When pyrite TiO$_2$ is calculated with MVS, the energy at which optical absorption first reaches 10 per micrometre is 2.592 eV, the reflectance R at λ = 589 nm is 28.91 %, the refractive index n (λ = 589 nm) is 3.326, the imaginary refractive index (589 nm) is 0.002, the refractive index n (λ = 193 nm) is 2.611 and the imaginary refractive index (193 nm) is 1.502. Experimentally, TiO2 (phase not stated) has a refractive index of 2.72 (powder, at 589 nm, pigment).